First-principles data

HSE06 gives a neutral missing Ba atom (site 2 of 2) in 6H-BaFeO3 (30-atom supercell) a N(E) within ~0.4 eV of EF of 0.005 states/eV per atom, a total magnetization of the cell of 22 μ_B and a largest single-site spin moment (m_max) of 4.064 μ_B.